Simulation summary

| compound | space group | case | functional | remark | result |
|---|---|---|---|---|---|
| gas-phase reaction CH3C(CH2)NC(CH3)NCCH2 → CH3C(CH2)NCCH2 + CH2CNH | - | - | transition-state theory on ωB97M-V//PBE0-D3(BJ) with Lindemann falloff | this method missed its lab check on main-group rates | common logarithm of the gas-phase rate coefficient in s⁻¹ at 300 °C, N₂ pressure 100 Pa -7.5 |
| Si(111) with one H on each top Si atom | - | etch step (*Si)SiH2Cl + H2O(g) → *SiH + SiH2Cl(OH)(g) (H2O breaking the last Si-Si back bond), 1.15 nm² cell | RPBE//r2SCAN+rVV10 | r2SCAN+rVV10 missed its lab check on barriers | activation energy from the adsorbed state 1.34 eV; E_TS − E_separated reactants 1.38 eV; E_a,rev (from the adsorbed products) 2.06 eV; overall barrier height with desorption, max(E_j − E_i) for state j after state i 1.38 eV |
| clean α-Al₂O₃(0001) surface | - | ligand transfer O* + BBr3 → O-BBr2* + Br*, which hands Br to a top Al atom (originally bonded to 3 O), 1.37 nm² cell | transition-state theory on ωB97M-V//r2SCAN+rVV10 | not checked against measurements | log10 of the first-order rate constant in s⁻¹ for reaction of the adsorbed reactant at 150 °C 11.8; log10 of the first-order rate constant in s⁻¹ for reaction of the adsorbed reactant at 250 °C 12.0; log10 of the first-order rate constant in s⁻¹ for reaction of the adsorbed reactant at 350 °C 12.2 |
| monoclinic indium gallium zinc oxide | P2/m | Li-H pair (Li_Zn–Hᵢ), Ga and Zn ordered in rows, charge +1, spin 1/2, about C1 symmetry, nucleus: O with 2 Ga at 1.91 to 2.11 Å and 2 Zn at 1.97 to 2.02 Å, 2.65 Å from the atom with the most spin | HSE06 hybrid DFT | - | smallest-magnitude principal value of the ¹⁷O hyperfine tensor 2.35 MHz; ¹⁷O principal hyperfine coupling constant (middle by magnitude) 2.41 MHz; ¹⁷O HFC principal value A_ii (greatest in magnitude) -28.7 MHz; core-polarisation term of the isotropic ¹⁷O HFCC 8.61 MHz |
| cubic iridium | Fm3̄m | free-standing (111) nanofilm (thickness 3.11 nm), 14 atomic layers, 300 K, current along [10-1], by projection on atomic spheres | r2SCAN meta-GGA | - | layer-resolved ballistic conductance fraction (layer 7 from the top) 6.7 % |
| CuAu-ordered Ga₀.₅Al₀.₅As | P4̄m2 | C on the As site, an ordered alloy, with the pure elements as reservoirs | rev-vdW-DF2 with HSE06 band edges | not checked against measurements | formation energy ΔE_f with the Fermi level at the center of the bandgap 1.68 eV; q minimizing the formation energy E_f(q) at E_F = E_g/2 above the VBM -1 e |
| disordered RuO₂ adlayer on Ru(0001) with surface OH coverage of 3.8 per nm² (model of native RuOx on Ru) | - | reaction O-H* + Ru(tmm)(CO)3 → O-Ru(CO)3(tmm·H)* (Ru(tmm)(CO)3 = tricarbonyl(trimethylenemethane)ruthenium) at a full inhibitor layer of bis(dimethylamino)dimethylsilane (bound by SiMe2(NMe2)2 + H* → SiC4H12N* + C2H7N; 1.9 per nm²), 1.57 nm² cell | rev-vdW-DF2//r2SCAN+rVV10 | not checked against measurements; from a constrained structure, not a true saddle; its electronic state is in doubt; one patch of a glass that a learned potential made; the true top may be higher | energy of the transition state with respect to the separated reactants 1.32 eV; activation barrier from the adsorbed state 1.78 eV; transition-state energy difference between the inhibited and uninhibited surfaces (inhibited − uninhibited, each at its best site) 1.21 eV |
| reaction H2* + O* → OH* + H* on Mo/N-terminated β-Mo2N(001) | - | - | optB88-vdW//rev-vdW-DF2 | not checked against measurements | reaction energy relative to isolated adsorbed species, without coadsorbate interactions 0.07 eV |